DFT results

Compound  Case  Theory  Remark  Result
clean Cu(111) surface  reaction [C4H9S]* + AlH3(NMe3) → H* + [C4H9S]AlH2(NMe3) (AlH3(NMe3) = trihydrido(trimethylamine)aluminium) at a full inhibitor layer of butanethiol (bound by BuSH → C4H9S* + ½ H2; 6.1 per nm²), less one molecule per cell,, 1.48 nm² supercell, gas pressure 10 Pa  transition-state theory on optB88-vdW//r2SCAN+rVV10  not checked against measurements; from a constrained structure, not a true saddle; the top may be a constrained point on the way into the layer; with estimated vibrations  log10 of the site-normalised net rate (s⁻¹) at 150 °C, parallel reactions not considered -1.9; log10 of the site-normalised net rate (s⁻¹) at 250 °C, parallel reactions not considered -0.6; log10 of the site-normalised net rate (s⁻¹) at 350 °C, parallel reactions not considered 0.0
bare amorphous HfO2 surface  reaction O-[C3H9Si]* + Hf(NMe2)4 → O-Hf(NMe2)3* + [C3H9Si]NMe2 (Hf(NMe2)4 = tetrakis(dimethylamido)hafnium) at a full inhibitor layer of (dimethylamino)trimethylsilane (bound by SiMe3(NMe2) → SiC3H9* + C2H6N*; 0.8 per nm²), 1.19 nm² supercell, gas pressure 10 Pa  transition-state theory on r2SCAN+rVV10  not checked against measurements; one patch of a glass that a learned potential made; with estimated vibrations  log10 of the site-normalised net rate (s⁻¹) at 150 °C, parallel reactions not considered -3.6; log10 of the site-normalised net rate (s⁻¹) at 250 °C, parallel reactions not considered -3.1; log10 of the site-normalised net rate (s⁻¹) at 350 °C, parallel reactions not considered -4.0
α-cristobalite SiO2(101) with 4.9 OCH3 per nm²  reaction OMe* + MoOCl4 → MoOCl4(OMe)* (bound by one of its O in the place of that OMe), 1.63 nm² cell, gas at 10 Pa  transition-state theory on ωB97M-V//r2SCAN+rVV10  r2SCAN+rVV10 missed its lab check on sticking probabilities; an unconfirmed saddle; the product can fall back, so it assumes a further step that takes 1 s; with estimated vibrations  log10 of the site-normalised net rate (s⁻¹) at 150 °C, parallel reactions not considered -13.1; log10 of the site-normalised net rate (s⁻¹) at 250 °C, parallel reactions not considered -13.4; log10 of the site-normalised net rate (s⁻¹) at 350 °C, parallel reactions not considered -13.6; log10 of the site-normalised net rate (s⁻¹) at 450 °C, parallel reactions not considered -13.7